{"compound": "C40 CrSi2", "space_group": "P6222", "system": "Cu substituting for Si, 1 in 18", "method": "LDA", "remark": "doubtful: it includes the strain energy of another functional's geometry", "ΔE_sub [eV]": 1.1}
{"compound": "Pt₂CuAl intermetallic", "space_group": "#123", "system": "nickel substituting for aluminum (NiAl), substitution level 1/8", "method": "r²SCAN", "ΔE_sub [eV]": 2.5}
{"compound": "SrPt₂In₂ intermetallic", "space_group": "#2", "system": "lead substituting for indium (PbIn) (4-fold site), substitution level 1/12", "method": "optB88-vdW", "remark": "doubtful: it includes the strain energy of another functional's geometry", "ΔE_sub [eV]": 0.6}
{"compound": "As3 Ga2 In5 P4", "space_group": "#8", "system": "sulfur substituting for phosphorus (SP) (site 3 of 4), substitution level 1/12", "method": "r²SCAN+rVV10", "remark": "doubtful", "ΔE_sub [eV]": 0.0}
{"compound": "ordered Cd₀.₇₅Zn₀.₂₅Se₀.₅Te₀.₅", "space_group": "#6", "system": "copper substituting for cadmium (CuCd) (site 2 of 3), substitution level 1/12", "method": "LDA", "remark": "doubtful: it includes the strain energy of another functional's geometry", "ΔE_sub [eV]": 1.3}
{"compound": "B2 Ge1 Rh5 Sc2", "space_group": "#127", "system": "titanium substituting for scandium (TiSc), substitution level 1/8", "method": "PET-OMat-S (machine-learned potential)", "ΔE_sub [eV]": 0.9}
{"compound": "chalcopyrite cadmium tin arsenide", "system": "selenium substituting for cadmium (SeCd), substitution level 1/8", "method": "r²SCAN", "remark": "doubtful", "ΔE_sub [eV]": 1.9}
{"compound": "Sc4P3Te", "space_group": "P63/mmc", "system": "N substituting for P (site 1 of 2), 1 in 18", "method": "GGA-PBEsol", "ΔE_sub [eV]": 0.6}